First-principles data

When MgCdZn4Se4STe (P1) is calculated with r2SCAN meta-GGA, the mass density is 4.904 g/cm3, the average nearest-neighbor distance is 2.451 Å, the unit cell dimension a is 6.720 Å, the lattice parameter b is 7.118 Å, the lattice parameter c is 7.136 Å and the average distance between Mg and its 4 nearest neighbours is 2.592 Å.
When BeCd2ZnSe4 (R3m) is calculated with r2SCAN meta-GGA, the mass density is 5.262 g/cm3, the average nearest-neighbor distance is 2.445 Å, the unit cell dimension a is 4.063 Å, the lattice parameter c is 40.73 Å and the average Se-site bond length (first coordination sphere) is 2.495 Å.
When CuNbAl2 (P4/mmm) is calculated with r2SCAN meta-GGA, the mass density is 5.917 g/cm3, the average nearest-neighbor distance is 2.731 Å, the unit cell dimension a is 3.963 Å, the lattice parameter c is 3.759 Å and the ⟨d_NN⟩ (Cu site, 12-fold coordination) is 2.755 Å.
We ran r2SCAN meta-GGA on CuO2 (Immm) and found that its mass density is 5.327 g/cm3, its average nearest-neighbor distance is 1.688 Å, its unit cell dimension a is 3.819 Å, its lattice parameter b is 5.514 Å, its lattice parameter c is 5.657 Å and its ⟨d_NN⟩ (Cu site, 8-fold coordination) is 2.210 Å.
When NaSnH (P21/m) is calculated with r2SCAN meta-GGA, the mass density is 3.667 g/cm3, the average nearest-neighbor distance is 2.033 Å, the unit cell dimension a is 5.013 Å, the lattice parameter b is 4.489 Å, the lattice parameter c is 6.181 Å and the cell angle beta (conventional cell) is 111.7 °.
When Li3Lu2ScTe6 (P-31m) is calculated with r2SCAN meta-GGA, the mass density is 6.014 g/cm3, the average nearest-neighbor distance is 2.985 Å, the unit cell dimension a is 7.300 Å, the lattice parameter c is 7.067 Å, the average distance between Lu and its 6 nearest neighbours is 3.014 Å and the average distance between Sc and its 6 nearest neighbours is 2.962 Å.
When Li2GeMoN4 (I-4) is calculated with HSE06 hybrid DFT, the mass density is 4.198 g/cm3, the average nearest-neighbor distance is 1.912 Å, the unit cell dimension a is 4.687 Å, the lattice parameter c is 8.589 Å and the ⟨d_NN⟩ (Li site, 4-fold coordination) is 2.123 Å.
We ran r2SCAN meta-GGA on Ru2AlGe (P4/mmm) and found that its mass density is 9.430 g/cm3, its average nearest-neighbor distance is 2.584 Å, its average distance between Al and its 8 nearest neighbours is 2.584 Å and its average distance between Ge and its 8 nearest neighbours is 2.584 Å.
When BaK2HfSe3S (P1) is calculated with DFT (PBEsol), the mass density is 4.309 g/cm3, the average nearest-neighbor distance is 2.710 Å, the unit cell dimension a is 6.330 Å, the lattice parameter b is 6.469 Å, the lattice parameter c is 7.686 Å and the average K-site bond length (first coordination sphere) is 3.292 Å.
We ran r2SCAN meta-GGA on V2MoSi2 (P4/mbm) and found that its mass density is 6.294 g/cm3, its average nearest-neighbor distance is 2.432 Å, its unit cell dimension a is 6.435 Å, its lattice parameter c is 3.236 Å and its ⟨d_NN⟩ (Mo site, 4-fold coordination) is 2.523 Å.
We ran r2SCAN meta-GGA on YZnIn5 (P4/mmm) and found that its mass density is 7.117 g/cm3, its average nearest-neighbor distance is 2.953 Å, its unit cell dimension a is 4.702 Å, its lattice parameter c is 7.687 Å and its ⟨d_NN⟩ (Zn site, 8-fold coordination) is 2.825 Å.
We ran r2SCAN meta-GGA on Ba4O3F2 (C2/m) and found that its mass density is 4.999 g/cm3, its average nearest-neighbor distance is 2.636 Å, its unit cell dimension a is 13.15 Å, its lattice parameter b is 3.883 Å, its lattice parameter c is 9.949 Å and its cell angle beta (conventional cell) is 123.8 °.
When KAlPH (P6_3mc) is calculated with DFT (PBEsol), the mass density is 2.048 g/cm3, the average nearest-neighbor distance is 2.072 Å, the unit cell dimension a is 3.922 Å, the lattice parameter c is 11.94 Å and the ⟨d_NN⟩ (K site, 3-fold coordination) is 2.563 Å.
When ordered BeCd0.25Zn0.75Se2 (P3m1) is calculated with r2SCAN meta-GGA, the mass density is 4.917 g/cm3, the average nearest-neighbor distance is 2.313 Å, the unit cell dimension a is 3.848 Å, the lattice parameter c is 25.72 Å and the ⟨d_NN⟩ (Se site, 4-fold coordination) is 2.381 Å.
When ordered Ba0.5Ca0.5Se0.5S0.5 (P1) is calculated with r2SCAN meta-GGA, the mass density is 4.059 g/cm3, the average nearest-neighbor distance is 2.995 Å, the unit cell dimension a is 7.551 Å, the lattice parameter b is 7.551 Å, the lattice parameter c is 7.600 Å and the average distance between S and its 6 nearest neighbours is 3.065 Å.
We ran r2SCAN meta-GGA on HfZrO4 (C2/m) and found that its mass density is 6.512 g/cm3, its average nearest-neighbor distance is 2.063 Å, its unit cell dimension a is 11.35 Å, its lattice parameter b is 4.003 Å, its lattice parameter c is 8.007 Å and its cell angle beta (conventional cell) is 110.6 °.
We ran r2SCAN meta-GGA on La2ScAlO6 (P-6m2) and found that its mass density is 4.198 g/cm3, its average nearest-neighbor distance is 2.136 Å, its unit cell dimension a is 5.892 Å, its lattice parameter c is 5.865 Å and its ⟨d_NN⟩ (Al site, 6-fold coordination) is 2.060 Å.
When ordered Zn0.5Cd0.5O2 (P2_1/c) is calculated with HSE06 hybrid DFT, the mass density is 6.058 g/cm3, the average nearest-neighbor distance is 1.702 Å, the unit cell dimension a is 5.089 Å, the lattice parameter b is 5.102 Å, the lattice parameter c is 5.106 Å and the cell angle beta (conventional cell) is 90.52 °.
We ran r2SCAN meta-GGA on ordered PtAl0.5Ga0.5 (P4/mmm) and found that its mass density is 13.85 g/cm3, its average nearest-neighbor distance is 2.669 Å, its average distance between Al and its 8 nearest neighbours is 2.669 Å and its average distance between Ga and its 8 nearest neighbours is 2.669 Å.
We ran r2SCAN meta-GGA on TaAgNi2 (I4/mmm) and found that its mass density is 12.36 g/cm3, its average nearest-neighbor distance is 2.624 Å, its unit cell dimension a is 4.024 Å, its lattice parameter c is 6.739 Å and its ⟨d_NN⟩ (Ag site, 12-fold coordination) is 2.698 Å.
We ran r2SCAN meta-GGA on MgScHf (I4mm) and found that its mass density is 5.982 g/cm3, its average nearest-neighbor distance is 3.118 Å, its unit cell dimension a is 3.221 Å, its lattice parameter c is 13.25 Å and its ⟨d_NN⟩ (Hf site, 12-fold coordination) is 3.163 Å.
When W2NiSi (P4/mmm) is calculated with r2SCAN meta-GGA, the mass density is 13.77 g/cm3, the average nearest-neighbor distance is 2.620 Å, the unit cell dimension a is 3.705 Å, the lattice parameter c is 3.993 Å and the ⟨d_NN⟩ (W site, 12-fold coordination) is 2.689 Å.
When SnTi2Se6 (R-3) is calculated with r²SCAN+D3(BJ), the mass density is 5.388 g/cm3, the average nearest-neighbor distance is 2.576 Å, the unit cell dimension a is 6.346 Å, the lattice parameter c is 18.24 Å and the average distance between Ti and its 6 nearest neighbours is 2.571 Å.
We ran r2SCAN meta-GGA on BaNiRhP2 (I-4m2) and found that its mass density is 6.214 g/cm3, its average nearest-neighbor distance is 2.514 Å, its unit cell dimension a is 3.944 Å, its lattice parameter c is 12.40 Å and its ⟨d_NN⟩ (Ni site, 4-fold coordination) is 2.295 Å.